Simulation summary

B3LYP-D4/C-PCM with 12 explicit outer waters run on [Nb(C4H4O6)(OH)3(H2O)](aq), octahedral, singlet, ligand bound by 1 alcohol O and 1 carboxyl O, protonated at alcohol O and carboxyl O; ligand, in any protonation state: L-tartrate finished: mean bond length from Nb to the ligand's alcohol O = 1.964 Å, avg. d(Nb–O_carboxyl) = 2.140 angstrom, average Nb–O distance to the hydroxo ligands = 1.896 angstrom, average Nb–OH₂ bond length = 2.328 angstrom, number of H-bonds donated by the solute to the outer waters = 5, number of H-bonds accepted by the solute from the outer waters = 3